{"compound": "Ni8GeSi7", "space_group": "P-1", "system": "(1-11) slab", "method": "the study of adsorption in HSE06+D4 (starting from r2SCAN's structures)", "adsorption energy of H by HSE06+D4 [eV]": -0.61, "adsorption energy of S by HSE06+D4 [eV]": -1.81, "adsorption energy of H less that of S by HSE06+D4 [eV]": 1.20}
{"compound": "AgCd2AlTe4", "space_group": "I-42m", "system": "(102) slab", "method": "the study of adsorption in HSE06+D4 (starting from r2SCAN+rVV10's structures)", "remark": "at this coverage", "adsorption energy of H by HSE06+D4 [eV]": 0.79}
{"compound": "YCuAs2", "space_group": "P4/nmm", "system": "(102) slab", "method": "the study of adsorption in HSE06+D4 (starting from r2SCAN's structures)", "adsorption energy of H by HSE06+D4 [eV]": -0.34}
{"compound": "NiRhAs", "space_group": "P4/nmm", "system": "(111) surface", "method": "the study of adsorption in HSE06+D4 (starting from r2SCAN's structures)", "adsorption energy of H by HSE06+D4 [eV]": -0.89, "adsorption energy of CO by HSE06+D4 [eV]": -2.17, "adsorption energy of H less that of CO by HSE06+D4 [eV]": 1.28}
{"compound": "Zr5Se2S4", "space_group": "C2/m", "system": "(10-1) slab", "method": "the study of adsorption in HSE06+D4 (starting from r2SCAN's structures)", "adsorption energy of H by HSE06+D4 [eV]": -0.07, "adsorption energy of N by HSE06+D4 [eV]": 0.24, "adsorption energy of H less that of N by HSE06+D4 [eV]": -0.31}
{"compound": "SrCu4As2", "space_group": "R-3m", "system": "(10-17) slab", "method": "the study of adsorption in HSE06+D4 (starting from r2SCAN's structures)", "adsorption energy of H by HSE06+D4 [eV]": -0.70, "adsorption energy of CO by HSE06+D4 [eV]": -0.99, "adsorption energy of H less that of CO by HSE06+D4 [eV]": 0.29}
{"compound": "V2B3", "space_group": "Cmcm", "system": "(111) slab", "method": "the study of adsorption in HSE06+D4 (starting from r2SCAN's structures)", "adsorption energy of H by HSE06+D4 [eV]": -1.004}
{"compound": "stannite Cu2CdSiTe4", "space_group": "I-42m", "system": "(001) slab", "method": "the study of adsorption in HSE06+D4 (starting from r2SCAN's structures)", "remark": "at this coverage", "adsorption energy of H by HSE06+D4 [eV]": 0.92}
{"compound": "Bi2GeTe4", "space_group": "R-3m", "system": "(0001) slab, slab: large", "method": "the study of adsorption in HSE06+D4 (starting from r2SCAN+rVV10's structures)", "adsorption energy of H by HSE06+D4 [eV]": 1.26}
{"compound": "Sr3Co2O6", "space_group": "R-3c", "system": "(11-23) surface", "method": "the study of adsorption in HSE06+D4 (starting from r2SCAN's structures)", "adsorption energy of H by HSE06+D4 [eV]": -2.26}
{"compound": "HfTiN2", "space_group": "R-3m", "system": "(10-14) slab", "method": "the study of adsorption in HSE06+D4 (starting from r2SCAN's structures)", "adsorption energy of H by HSE06+D4 [eV]": -0.42, "adsorption energy of S by HSE06+D4 [eV]": -1.81, "adsorption energy of H less that of S by HSE06+D4 [eV]": 1.39}
{"compound": "TaN", "space_group": "P-62m", "system": "(10-11) slab", "method": "the study of adsorption in HSE06+D4 (starting from r2SCAN's structures)", "adsorption energy of H by HSE06+D4 [eV]": -1.12}